First-principles data

AsB4Sb3 (space group R3m) | MACE-MPA-0 (machine-learned potential) (remark: without LO-TO splitting) | top optical phonon 482 cm-1
CuMg3Rh2 (space group P4/mmm) | PET-OMAD-S (machine-learned potential) | lowest optical phonon at the zone centre (negative if imaginary) 104.0 cm⁻¹
CdMgP4Si2 (space group I-4) | GLLB-SC | hole mass (harmonic mean over directions) 0.416 m_e
V3Zn (space group Cmmm) | HSE12s | volume 13.3 Å³/atom
AgGa5S8 (space group F-43m) | optB86b-vdW (remark: doubtful: the gap is so narrow that the bands may be crossed or inverted) | computed smallest direct gap 0.306 eV
NiPt (space group Pm-3m) | HISS (remark: doubtful) | mean Fermi velocity 4.932 10⁵ m/s
HgMg2N2 (space group C2/m) | r²SCAN | density 6.188 g/cm³ | mean distance to the nearest neighbour 2.053 Å | lattice constant a 11.87 Å | lattice constant b 3.860 Å | lattice constant c 7.828 Å | β of the conventional cell 123.9 °
NiSeTe (space group Pmn2_1), fixed PdTeSe cell | r²SCAN | mean distance to the nearest neighbour 2.626 Å | mean distance from the Ni site to its 6 nearest neighbours 2.675 Å
Ba3GeOS4 (space group R3m) | PBEsol+U | volume 27.7 Å³/atom
AgIn5Se8 (space group P-42m) | r²SCAN (remark: without LO-TO splitting) | top optical phonon 233 cm-1
Cl3NaZn (space group R-3) | r²SCAN | volume 22.0 Å³/atom
CdCu2SeSnTe3 (space group Cm), +3% axial strain along [010] at fixed cross-section | HISS | computed band gap 0.97 eV
Pb3Hg2SSe4 (space group R3m) | r²SCAN | computed smallest direct gap 0.446 eV
Ag2B2S2SeTe (space group C2) | LDA | volume 17.6 Å³/atom
Cd2S3SeZn2 (space group Cmm2), uniaxially strained by +1.2% along [010] | r²SCAN | energy relative to the unstrained cell 0.680 meV/atom | uniaxial stress, positive in tension 0.782 GPa
Li2GeSe3 (space group Imm2), +2% biaxial strain in the (001) plane | GGA-PBEsol | lowest optical phonon at the zone centre (negative if imaginary) 43.81 cm⁻¹
AlGa2N2P (space group P3m1), +1% (11-20) biaxial strain | r²SCAN (remark: doubtful) | phonon-limited resistivity at 300 K 33.5 μΩ cm
C15 Co2Nb (space group Fd-3m) | GGA-PBEsol (remark: without LO-TO splitting) | top optical phonon 367 cm-1
BBiSi2 (space group I-42d) | MS2 | computed band gap 0.00 eV
O8Se2SnTl2 (space group R-3m) | WC | hole mass (harmonic mean over directions) 3.003 m_e
Cd3MgTe4 (space group I-42m) | r²SCAN | lattice constant a 6.533 Å | lattice constant c 13.06 Å | density 5.194 g/cm³ | mean distance to the nearest neighbour 2.811 Å
Ge6Ta2V (space group C222) | SevenNet-l3i5 (machine-learned potential) | energy of formation -0.19 eV/atom
CaO2Sr (space group P4/mmm) | r²SCAN+D3(BJ) | static permittivity 22.7
O8Si2TaY (space group I-4m2) | HSE06 (remark: doubtful: it includes the strain energy of another functional's geometry) | energy of formation -3.13 eV/atom